Simulation summary

| Formula | Case | Theory | Remark | Si 2p chemical shift relative to the same atom in the absence of the defect [eV] | Initial-state contribution to the Si 2p core-level shift relative to the same atom without the defect [eV] | Final-state contribution to the Si 2p core-level shift relative to the same atom without the defect [eV] |
|---|---|---|---|---|---|---|
| SiO2 on (001) silicon (model 2) | Si atom (bonded to 2 O at 1.64 to 1.65 Å and 2 Si at 2.39 to 2.41 Å; 1.6 Å from the defect's centre; 1.4 Å into the Si from the interface) at a regular Si-Si bond with added H (charge -1; 1.6 Å into the Si from the interface) in a stack | PBEsol ΔSCF on HSE06 geometries | atoms' shifts narrowly missed their lab check; one small model of the interface; the frozen core made Si's shifts 12% too large in test molecules | -0.91 | -0.84 | -0.07 |